tetragonal LaRh<sub>2</sub>GeSb (space group P4/nmm, tetragonal), 121Sb Mössbauer parameters
functional: r2SCAN
Sb isomer shift δ (vs. InSb): 1.98 mm/s
Sb Mössbauer quadrupole coupling constant e²qQ: 1.53 mm/s
principal component of the electric field gradient at the antimony site: -3.50 ×10²¹ V/m²
asymmetry parameter of the electric field gradient at Sb: 0.00